Task: estimate the HSE06 result for a substitutional tantalum impurity at the titanium site (TaTi) (site 2 of 2) in Ti3SnC in C2/m (1 of 18 replaced).
Answer: near-Fermi-level density of states (DOS, window half-width ≈ 0.4 eV) 0.539 states/eV per atom